Computed values

Task: estimate the GGA-PBEsol result for the band of the O-H stretch of OH bonded to Hf (the 3rd highest in wavenumber of 3 such; one mode per cell) at the reacting site after the step O-Hf(NEtMe)(OH)2* + H2O → O-Hf(OH)3* + HNEtMe (earlier: Hf(NEtMe)4 binds at O-H and loses NEtMe as HNEtMe, then H2O replaces the grafted group's NEtMe with OH, releasing HNEtMe (twice)) on SiO₂(101) (α-cristobalite, 4.9 single silanols/nm²) (1.6 nm² cell) (remark: not checked against measurements; the product may have lower forms; rough, from few k-points).
Answer: infrared intensity (per cell, summed over both in-plane directions) 45 km/mol